Calculations on As in place of one Si atom in the top plane of the Si-terminated TaSi2(10-12) surface with rev-vdW-DF2 (remark: this method missed its lab check on pure metals) yield an As-on-Si defect formation energy E_f (chemical potentials: gas-phase AsH3 − 3/2 H2 for As, elemental solid for Si) of -1.54 eV and an impurity segregation energy, E(this site) − E(same site type 4.2 Å deep) of -1.18 eV.

Calculations on the Mo_Si defect in the terminating Si plane of the C54 TiSi2(111) surface (axis convention a < b < c) with r2SCAN+rVV10 on rescaled rev-vdW-DF2 geometries (remark: the same calculation in rev-vdW-DF2 missed its lab check on pure metals; the clean surface is partly reconstructed) yield an E_sub (Mo replacing Si, solid Mo and Si as references) of 1.90 eV and an impurity segregation energy, E(this site) − E(same site type 4.4 Å deep) of 0.23 eV.

Calculations on one Ge atom in Pd(100) (substitutional site, top surface layer) with r2SCAN+rVV10 on rescaled rev-vdW-DF2 geometries (remark: the same calculation in rev-vdW-DF2 missed its lab check on pure metals) yield an E_sub (Ge replacing Pd, solid Ge and Pd as references) of -2.08 eV and an impurity segregation energy, E(this site) − E(same site type 3.9 Å deep) of -0.29 eV.

Calculations on substitutional I at the Co site 0.1 Å below the Co/Si-terminated CoSi(100) surface (iodine relaxes away from the ideal site) with r2SCAN+rVV10 on rescaled rev-vdW-DF2 geometries (remark: the same calculation in rev-vdW-DF2 missed its lab check on pure metals; the slab may have a lower magnetic state; the clean slab may be magnetic; metastable, as the impurity lies lower away from the site) yield a formation energy of substitutional I on the Co site, with μ_I from gas-phase HI − ½ H2 and μ_Co from ferromagnetic bulk Co of -0.48 eV.

Calculations on the Si-terminated NiSi2(111) surface with one Si atom at 3.0 Å depth replaced by S with rev-vdW-DF2 (remark: this method missed its lab check on pure metals) yield an E_sub (S from H2S(g) − H2(g), Si to Si(s)) of 1.11 eV and an impurity segregation energy, E(this site) − E(same site type 4.6 Å deep) of 0.06 eV.

Calculations on Br in place of one Pt atom 4.0 Å below the Si-terminated PtSi(011) surface (axes b < a < c) with BEEF-vdW on rescaled rev-vdW-DF2 geometries (remark: the same calculation in rev-vdW-DF2 missed its lab check on pure metals; metastable, as a structure with a displaced host atom lies over 1 eV lower) yield an E_f(Br_Pt) vs. HBr(g) − 0.5 H2(g) and solid Pt of 5.30 eV.

Calculations on Si in place of one Rh atom 4.3 Å below the Rh(111) surface with BEEF-vdW on rescaled rev-vdW-DF2 geometries (remark: the same calculation in rev-vdW-DF2 missed its lab check on pure metals) yield an E_sub (Si replacing Rh, solid Si and Rh as references) of -1.16 eV.

Calculations on Pt substituting for one Ta atom at a depth of 4.0 Å in Al-terminated Al3Ta(110) with BEEF-vdW on rescaled rev-vdW-DF2 geometries (remark: the same calculation in rev-vdW-DF2 missed its lab check on pure metals) yield an E_sub (Pt replacing Ta, solid Pt and Ta as references) of -0.20 eV.

With r2SCAN+rVV10 on rescaled rev-vdW-DF2 geometries, we obtain for In_Cu in Cu(100) (site depth 1.8 Å) (remark: the same calculation in rev-vdW-DF2 missed its lab check on pure metals) an In-on-Cu defect formation energy E_f (chemical potentials: gas-phase InH3 − 3/2 H2 for In, elemental solid for Cu) of -1.56 eV and an impurity segregation energy, E(this site) − E(same site type 5.4 Å deep) of 0.14 eV.

With r2SCAN+rVV10 on rescaled rev-vdW-DF2 geometries, we obtain for I_Ru in Ru(0001) (site depth 2.1 Å) (remark: the same calculation in rev-vdW-DF2 missed its lab check on pure metals) an E_f(I_Ru) vs. HI(g) − 0.5 H2(g) and solid Ru of 3.91 eV and an impurity segregation energy, E(this site) − E(same site type 4.2 Å deep) of 0.03 eV.

With BEEF-vdW on rescaled rev-vdW-DF2 geometries, we obtain for a single Rh_Al defect in the first atomic layer of IrAl(110) (Al/Ir termination) (remark: the same calculation in rev-vdW-DF2 missed its lab check on pure metals) an E_sub (Rh replacing Al, solid Rh and Al as references) of 2.47 eV and an impurity segregation energy, E(this site) − E(same site type 4.4 Å deep) of -0.84 eV.

Calculations on Cu-site Ru in amorphous Cu50Zr50 (avg. over sites) with RPBE on r2SCAN geometries (remark: not checked against measurements; a learned potential made the glass) yield a substitution energy relative to bulk Ru and bulk Cu of -0.60 eV.

Calculations on F in place of one N atom 2.1 Å below the TiN(100) surface with r2SCAN+rVV10 on rescaled rev-vdW-DF2 geometries (remark: the same calculation in rev-vdW-DF2 missed its lab check on pure metals; magnetic, but relaxed without spin) yield a substitution energy (F taken from gaseous HF minus ½ H2, N returned to gaseous NH3 minus 3/2 H2) of 2.41 eV and an impurity segregation energy, E(this site) − E(same site type 4.3 Å deep) of 0.68 eV.

Calculations on substitutional Ag at the Al site 2.2 Å below the Al/Rh-terminated RhAl(110) surface with r2SCAN+rVV10 on rescaled rev-vdW-DF2 geometries (remark: the same calculation in rev-vdW-DF2 missed its lab check on pure metals) yield an E_sub (Ag replacing Al, solid Ag and Al as references) of 3.28 eV and an impurity segregation energy, E(this site) − E(same site type 4.3 Å deep) of 0.25 eV.

With rev-vdW-DF2, we obtain for the (112) slab of tetragonal MoSi2 with one Sc atom substituted at the Mo site 1.1 Å below its Si-terminated surface (remark: this method missed its lab check on pure metals) an E_sub (Sc replacing Mo, solid Sc and Mo as references) of 0.39 eV and an impurity segregation energy, E(this site) − E(same site type 5.0 Å deep) of -0.88 eV.

Calculations on one S atom in Pt(111) (substitutional site, top surface layer) (sulfur relaxes away from the ideal site) with rev-vdW-DF2 (remark: this method missed its lab check on pure metals; metastable, as the impurity lies lower away from the site) yield an E_sub (S from H2S(g) − H2(g), Pt to Pt(s)) of -0.51 eV and an impurity segregation energy, E(this site) − E(same site type 4.6 Å deep) of -1.31 eV.

Calculations on Sn substituting for one Co atom at a depth of 3.8 Å in Si-terminated CoSi2(111) with rev-vdW-DF2 (remark: this method missed its lab check on pure metals; the thin clean slab is slightly more stable with its upper planes slid; metastable, as a structure with a displaced host atom lies lower) yield a substitution energy (Sn taken from solid α-Sn, Co returned to ferromagnetic solid Co) of 3.82 eV.

With r2SCAN+rVV10 on rescaled rev-vdW-DF2 geometries, we obtain for Ti in place of one Si atom in the top plane of the Si-terminated Mo3Si(110) surface (remark: the same calculation in rev-vdW-DF2 missed its lab check on pure metals) an E_sub (Ti replacing Si, solid Ti and Si as references) of 1.70 eV and an impurity segregation energy, E(this site) − E(same site type 3.2 Å deep) of 0.56 eV.

With r2SCAN+rVV10 on rescaled rev-vdW-DF2 geometries, we obtain for Si in place of one Al atom 5.5 Å below the Al-terminated γ-TiAl(110) surface (indices of the four-atom cell) (remark: the same calculation in rev-vdW-DF2 missed its lab check on pure metals; the slab may have a lower magnetic state) an E_sub (Si replacing Al, solid Si and Al as references) of -0.36 eV.

With BEEF-vdW on rescaled rev-vdW-DF2 geometries, we obtain for substitutional Ti at the Ni site 1.7 Å below the Ni/Si-terminated NiSi(111) surface (crystal axes b, a, c in order of increasing length) (remark: the same calculation in rev-vdW-DF2 missed its lab check on pure metals) an E_sub (Ti from Ti(s), Ni to FM Ni(s)) of 0.78 eV and an impurity segregation energy, E(this site) − E(same site type 4.0 Å deep) of -0.27 eV.

With r2SCAN+rVV10 on rescaled rev-vdW-DF2 geometries, we obtain for stepped Mo(321) with one top-plane Mo atom replaced by Ti (remark: the same calculation in rev-vdW-DF2 missed its lab check on pure metals) an E_sub (Ti replacing Mo, solid Ti and Mo as references) of -0.91 eV and an impurity segregation energy, E(this site) − E(same site type 4.0 Å deep) of -0.05 eV.

With rev-vdW-DF2, we obtain for Al/Ni-terminated NiAl(110) with one Ni atom 2.1 Å below the surface replaced by Rh (remark: this method missed its lab check on pure metals) an E_sub (Rh from Rh(s), Ni to FM Ni(s)) of -0.61 eV and an impurity segregation energy, E(this site) − E(same site type 4.2 Å deep) of 0.00 eV.

Calculations on Cl in place of one Si atom in the top plane of the Si-terminated MnP-type RhSi(011) surface (lattice parameters b < a < c, Cl moves off the lattice site on relaxation) with rev-vdW-DF2 (remark: this method missed its lab check on pure metals; metastable, as the impurity lies lower away from the site) yield an E_f(Cl_Si) vs. HCl(g) − 0.5 H2(g) and solid Si of 0.93 eV and an impurity segregation energy, E(this site) − E(same site type 4.2 Å deep) of -2.41 eV.

With rev-vdW-DF2, we obtain for Ge in place of one Al atom 4.2 Å below the Al/Ru-terminated RuAl(110) surface (remark: this method missed its lab check on pure metals) an E_sub (Ge replacing Al, solid Ge and Al as references) of 0.50 eV.